DFT results

* Ti/Al(111) (single adatom, B step, triangular microfacet): transition-state theory on RPBE with r²SCAN+rVV10's prefactor (remark: the same calculation in r2SCAN+rVV10 missed its lab check on barriers; the adatom is metastable, as it's lower once it enters or rearranges the surface; functionals disagree on its spin; the prefactor is assumed, and may be tenfold off; only a scale, as the barrier is under 3 kT) k$_{ex}$,down per path (T = 25 °C) 2.3e+11 s⁻¹, k$_{ex}$,down per path (T = 100 °C) 3.8e+11 s⁻¹, k$_{ex}$,down per path (T = 250 °C) 6.7e+11 s⁻¹, k$_{ex}$,down per path (T = 400 °C) 9.3e+11 s⁻¹
* a single Ti adatom at an A step (with a square microfacet) of Rh(111): transition-state theory on PBEsol (remark: the same calculation in r2SCAN+rVV10 missed its lab check on barriers; the prefactor is assumed, and may be tenfold off) k$_{ex}$,down per path (T = 25 °C) 190000 s⁻¹, k$_{ex}$,down per path (T = 100 °C) 5.3e+06 s⁻¹, k$_{ex}$,down per path (T = 250 °C) 2.4e+08 s⁻¹, k$_{ex}$,down per path (T = 400 °C) 2e+09 s⁻¹